Calculated properties

HBr adsorbed on bare amorphous HfO2 (coverage 0.84 per nm², intact) was studied in HSE06-D3//r²SCAN+rVV10 (remark: not checked against measurements; one small patch, and a learned potential made the glass; at best metastable, as a reacted form is lower in r2SCAN+rVV10), where its binding energy to the surface (negative if bound) equals -0.65 eV.
Within rev-vdW-DF2, Rh(acac)3 adsorbed on Rh(211) precovered with 5.6 O per nm² (1.78 nm² cell, acac: acetylacetonate) (remark: this method missed its lab check on clean surfaces) is found to have a ΔE_ads (negative for stable adsorption) of -1.47 eV and a coverage-induced change in adsorption energy from the clean surface (positive if weaker) of 1.36 eV.
Within optB88-vdW//rev-vdW-DF2, AlH3(N(CH3)3) adsorbed on Al/Ni-terminated NiAl(110) precovered with 3.7 (Cp) per nm² (1.64 nm² cell) (remark: the same calculation in rev-vdW-DF2 missed its lab check on clean surfaces; the layer rearranges into a higher form than its reference, and a lower one may exist) is found to have a ΔE_ads (negative for stable adsorption) of -1.24 eV.
SiH3N(CH3)2 adsorbed on the Br-precovered Si-terminated C54-TiSi2(111) surface (8.8 Br/nm²) (1.36 nm² cell) was studied in r²SCAN+rVV10//rev-vdW-DF2 (remark: the same calculation in rev-vdW-DF2 missed its lab check on clean surfaces; the surface itself rearranges; an adsorbed state may be short-lived; it may split as it lands; the layer has a lower arrangement that the search missed; may include a further rebuilding of the surface; the layer is metastable), where its ΔE_ads (negative for stable adsorption) equals -0.47 eV.
Within r²SCAN+rVV10, the N2H4/β-Si3N4(0001) adsorption system, bare surface (coverage 0.67 per nm², intact) (remark: not checked against measurements; the surface is metastable, as it has a lower form) is found to have a binding energy to the surface (negative if bound) of -3.06 eV.
Ir(C5H7O2)(CO)2 adsorbed on Ir(211) with 7.7 preadsorbed O per nm² (1.82 nm² cell, acac: acetylacetonate) was studied in optB88-vdW//rev-vdW-DF2 (remark: the same calculation in rev-vdW-DF2 missed its lab check on clean surfaces; an adsorbed state may be short-lived; it may split as it lands), where its ΔE_ads (negative for stable adsorption) equals -1.24 eV and its coverage-induced change in adsorption energy from the clean surface (positive if weaker) equals 3.00 eV.
N2H4 adsorbed on an α-cristobalite SiO2(101) slab carrying 4.9 F per nm² (coverage 0.61 per nm², intact) was studied in HSE06-D3//r²SCAN+rVV10 (remark: not checked against measurements), where its binding energy to the surface (negative if bound) equals -0.48 eV.
Within RPBE//rev-vdW-DF2, surface-bound Al(N(CH3)2)F2 on Ni2Al3 (10-11), Al-terminated (remark: the same calculation in rev-vdW-DF2 missed its lab check) is found to have a ΔE_ads (negative for stable adsorption) of -1.94 eV and a formation energy relative to Al(s), CH4(g), NH3(g), HF(g) and H2(g) of -2.34 eV.
Within optB88-vdW//rev-vdW-DF2, H2O adsorbed on Mo(110) already carrying 1.8 CH2CHCHCH2 adsorbates per square nanometre (1.12 nm² cell) (remark: the same calculation in rev-vdW-DF2 missed its lab check on clean surfaces; the layer has a lower arrangement that the search missed) is found to have a ΔE_ads (negative for stable adsorption) of -0.59 eV and a coverage-induced change in adsorption energy from the clean surface (positive if weaker) of 0.09 eV.
TaCl5 on Al3Ta(110) with Al termination and an H precoverage of 17.2 per nm² (1.4 nm² cell) was studied in RPBE//rev-vdW-DF2 (remark: the same calculation in rev-vdW-DF2 missed its lab check on clean surfaces; the surface itself rearranges; it may split as it lands; the search may have missed a lower arrangement of the layer; may include a further rebuilding of the surface), where its ΔE_ads (negative for stable adsorption) equals -0.43 eV.
Within HSE06-D3//r²SCAN+rVV10, SiH2Cl2 on GaN(0001) with 0.75 F per top Ga atom (coverage 0.95 per nm², intact) (remark: not checked against measurements; the slab has an unscreened polarization field; at best metastable, as a reacted form is lower in r2SCAN+rVV10; a bond of the surface opens) is found to have a binding energy to the surface (negative if bound) of -1.69 eV.
Within RPBE-D3//r²SCAN+rVV10, EtOH adsorbed on zinc-blende ZnS(110), with one H2S for each top Zn, a third of them split into SH and H (coverage 0.82 per nm², intact) (remark: not checked against measurements) is found to have a binding energy to the surface (negative if bound) of -0.50 eV.